[r2SCAN+rVV10] CsZnPdF5 [Imma, No. 74]: magnetic moment per atom = 0.00 μ_B/atom
[r2SCAN] scheelite-type KLaMo2O8 [I-4, No. 82]: magnetic moment per atom = 0.00 μ_B/atom
[r2SCAN] Ca2InAl3P4 [P3m1, No. 156]: magnetic moment per atom = 0.00 μ_B/atom
[r2SCAN] Gd2Th5O13 [P1, No. 1]: magnetic moment per atom = 0.00 μ_B/atom
[r2SCAN+U] KVO2 [I-42d, No. 122]: magnetic moment per atom = 0.50 μ_B/atom
[HSE06] Fe2O3 [Imma, No. 74]: magnetic moment per atom = 0.50 μ_B/atom [experiment: Fe2O3 (γ (spinel structure), Fd-3m): saturation moment per atom 0.472 μB (1.3 to 4.2 K, ballistic magnetisation)]
[r2SCAN+rVV10] LaThPSe3 [Pc]: magnetic moment per atom = 0.00 μ_B/atom
[LDA] CoRuP [F-43m]: magnetic moment per atom = 0.00 μ_B/atom